With LAK on r2SCAN geometries, we obtain for an O atom (bonded to 2 In and 1 Ga; to 3 In and 1 Ga without the defect; 2.85 Å from the defect) at an O vacancy (charge 0; the missing O was bonded to 2 In and 1 Ga; nearest metals Ga at 1.6 Å, In at 2.0 Å, In at 2.2 Å, Ga at 3.0 Å and In at 3.5 Å) in a-InGaO (In:Ga = 3:1) (remark: such values missed their lab check; a learned potential made the glass) a ¹⁷O quadrupole coupling C_Q (eQV_zz/h) of 3.22 MHz.